Calculated properties

Within r2SCAN on r2SCAN+rVV10 geometries, a C atom (in C12H29N3Ta; bonded to 2 H, N and C; 2.4 Å above the adsorbate-free surface's top heavy atom; one of 3 alike) of the adsorbed product of the step O-H* + Ta(NtBu)(NEt2)3 → O-Ta(NtBu)(NEt2)2* + HNEt2 on hydroxylated hexagonal La2O3(0001), with 10.0 OH per nm² (coverage 0.83 per nm²) (remark: one of several forms of this termination; the surface is metastable, as it has a lower form; the product may have lower forms; a little less sure, as it converged slowly) is found to have a Bader charge of C (with the core hole, counting its charge) of -0.73 e and an adsorbate's gain of Bader electrons with the core hole (which overstates the charge transfer) of 0.12.

Within r²SCAN, the C_i defect in titanium aluminum nitride Ti2AlN in P6_3/mmc (most stable site, C replaces N and kicks it off its lattice site, C bonded to 6 Ti, displaced N off-lattice) is found to have a Bader charge of C of -2.02 e and a Bader volume of C of 12.6 Å³.

Within r2SCAN on r2SCAN+rVV10 geometries, a C atom (bonded to 3 H and Ga; one of 2 alike) of intact adsorbed GaMe3 on clean amorphous Al2O3 surface (coverage 0.90 × 10¹⁴ cm⁻²) (remark: one small patch, and a learned potential made the glass; partly dissociated, with a bond stretched by over 18%; at best metastable, as a reacted form is lower) is found to have a Bader charge of C (ground state) of -0.41 e, a Bader charge of C (with the core hole, counting its charge) of -1.22 e, an adsorbate's gain of Bader electrons with the core hole (which overstates the charge transfer) of 0.09 and a range of the initial-state C 1s shifts over the like atoms (highest less lowest) of 0.15 eV.

A C atom (in C3H8N; bonded to 2 H, N and C) of reacted Zr(NEtMe)4 (split into C9H24N3Zr (on Mo and O) and C3H8N (on Mo)) on Mo(110) surface with a 1/2 ML (2×1) oxygen overlayer in threefold sites (coverage 0.55 × 10¹⁴ cm⁻²) was studied in r2SCAN on r2SCAN+rVV10 geometries (remark: other products may be lower), where its Bader charge of C (ground state) equals 0.35 e, its Bader charge of C (with the core hole, counting its charge) equals -0.76 e and its adsorbate's gain of Bader electrons with the core hole (which overstates the charge transfer) equals 0.50.

A C atom (bonded to H, 2 C and Ir; C-C 1.43 to 1.51 Å, C-Ir 2.18 Å; one of 4 alike) of intact adsorbed (1,3-cyclohexadiene)(methylcyclopentadienyl)iridium on Ir(111), with a quarter layer of O in fcc hollows (2×2) (coverage 0.98 per nm²) was studied in r2SCAN on r2SCAN+rVV10 geometries (remark: partly dissociated, with a bond stretched by over 18%; a bond of the surface opens), where its Bader charge of C (ground state) equals -0.10 e, its Bader charge of C (with the core hole, counting its charge) equals -1.13 e, its adsorbate's gain of Bader electrons with the core hole (which overstates the charge transfer) equals 0.82 and its range of the initial-state C 1s shifts over the like atoms (highest less lowest) equals 0.33 eV.

Within r2SCAN on r2SCAN+rVV10 geometries, a C atom (in C6H15InN; bonded to 2 H, C and In) of the adsorbed product of the step O-H* + InMe2(dmp) → O-InMe(dmp)* + CH4 (dmp = 3-dimethylaminopropyl) on (0001)-oriented wurtzite-phase ZnO, surface-hydroxylated to 5.6 bridging OH groups/nm² (coverage 0.92 × 10¹⁴ cm⁻²) (remark: the slab has an unscreened polarization field; the product may have lower forms) is found to have a Bader charge of C (ground state) of -0.36 e, a Bader charge of C (with the core hole, counting its charge) of -1.13 e and an adsorbate's gain of Bader electrons with the core hole (which overstates the charge transfer) of 0.17.

Within r2SCAN on r2SCAN+rVV10 geometries, a C atom (in C12H9Co2O6; bonded to O and Co; one of 2 alike) of reacted dicobalt hexacarbonyl tert-butylacetylene (split into C12H9Co2O6 (on Pt) and H (on Pt)) on bare Pt(111) (coverage 0.94 per nm²) (remark: other products may be lower) is found to have a Bader charge of C (ground state) of 1.04 e, a Bader charge of C (with the core hole, counting its charge) of 0.40 e and an adsorbate's gain of Bader electrons with the core hole (which overstates the charge transfer) of 0.97.

A C atom (bonded to 3 H and C) of intact adsorbed HNEtMe on adsorbate-free CoSi2(111) cut to expose an intact Si-Co-Si sandwich layer (coverage 0.91 × 10¹⁴ cm⁻²) was studied in r2SCAN on r2SCAN+rVV10 geometries, where its Bader charge of C (ground state) equals 0.06 e.

A C atom (bonded to H, 2 C and Zr; one of 5 alike) of intact adsorbed ZrCp(NMe2)3 on clean cubic TaN(100) in a distorted geometry (coverage 0.65 × 10¹⁴ cm⁻²) was studied in r2SCAN on r2SCAN+rVV10 geometries (remark: the thin slab distorts; the surface is metastable, as it has a lower form; the hole is probably overscreened in this small cell; a charge-transfer final state, so the main line may lie higher), where its Bader charge of C (with the core hole, counting its charge) equals -1.31 e and its adsorbate's gain of Bader electrons with the core hole (which overstates the charge transfer) equals 0.92.

A C atom (in C4H10GaO3; bonded to 3 H and C; one of 2 alike) of the adsorbed product of the step O-GaEt2* + O3 → O-GaEt(OOOEt)* (earlier: GaEt3 binds at O-H and loses Et as C2H6) on α-cristobalite SiO2(101) with 4.9 single silanols per nm² (coverage 0.61 per nm²) was studied in r2SCAN on r2SCAN+rVV10 geometries (remark: the product may have lower forms), where its Bader charge of C (ground state) equals 0.04 e, its Bader charge of C (with the core hole, counting its charge) equals -1.11 e, its adsorbate's gain of Bader electrons with the core hole (which overstates the charge transfer) equals 0.05 and its range of the initial-state C 1s shifts over the like atoms (highest less lowest) equals 0.18 eV.

A C atom (in C5H5MgO3; bonded to H and 2 C; C-C 1.36 to 1.50 Å) of the adsorbed product of the step O-Mg(C5H5)* + O3 → O-Mg(C5H5O3)* (earlier: MgCp2 binds at O-H and loses Cp as CpH) on hydroxyl-terminated MgO(111) with 13.1 bridging OH groups per square nanometer (coverage 1.09 × 10¹⁴ cm⁻²) was studied in r2SCAN on r2SCAN+rVV10 geometries (remark: the product may have lower forms), where its Bader charge of C (ground state) equals -0.12 e, its Bader charge of C (with the core hole, counting its charge) equals -1.23 e and its adsorbate's gain of Bader electrons with the core hole (which overstates the charge transfer) equals 0.10.

A C atom (bonded to 2 H and 2 C; one of 2 alike) of intact adsorbed trimethyl(pyrrolidino)silane on hydroxylated anatase TiO2(001), with 4.7 terminal OH per nm² (coverage 0.78 per nm²) was studied in r2SCAN on r2SCAN+rVV10 geometries (remark: the real surface's full reconstruction is left out; at best metastable, as a reacted form is lower), where its Bader charge of C (ground state) equals 0.07 e, its Bader charge of C (with the core hole, counting its charge) equals -1.06 e, its adsorbate's gain of Bader electrons with the core hole (which overstates the charge transfer) equals 0.11 and its range of the initial-state C 1s shifts over the like atoms (highest less lowest) equals 0.09 eV.